Calculated properties

compound & case & method & remark & In 3d BE shift vs. mean In BE of the defect-free film [eV] \\
\hline
a-InGaZnO₄ obtained at a quenching rate of 270 K ps⁻¹ & In atom (with a share of the trapped electrons; neighbours O at 2.15, 2.16, 2.27, 2.34 and 2.37 Å; nearest metal Ga at 2.60 Å; 2.34 Å from the defect) at an O vacancy holding one H (charge -1; as H on metal; the missing O was bonded to 1 In, 1 Ga and 2 Zn; nearest metals Ga at 1.9 Å, Zn at 2.1 Å, In at 2.3 Å, Ga at 2.4 Å and Zn at 2.5 Å) & LAK ΔSCF on r2SCAN geometries & not checked against measurements; a learned potential made the glass; metals trap two of the electrons, and in HSE06 such forms are almost never as stable as charge +1; without the cell's charged background, about 0.2 eV higher per unit of positive charge & -0.72 \\